Calculated properties

| Crystal | System | Functional | Remark | Result |
|---|---|---|---|---|
| amorphous InGaZnO4 | O atom (bonded to 2 In and 2 Zn; 3.24 Å from the defect) at an O vacancy (charge +2; the missing O was bonded to 1 In and 3 Zn; nearest metals Zn at 2.0 Å, In at 2.2 Å, Zn at 2.4 Å, Zn at 2.7 Å and Zn at 3.3 Å) | LAK on r²SCAN geometries | such values missed their lab check; a learned potential made the glass; includes a lasting rearrangement of the glass | C_Q(¹⁷O) 2.40 MHz |
| SiCl₂I* → SiCl₂* + I* on Ni/Si-terminated NiSi(111) | - | rev-vdW-DF2 | not checked against measurements | reaction energy with each species adsorbed separately -0.62 eV |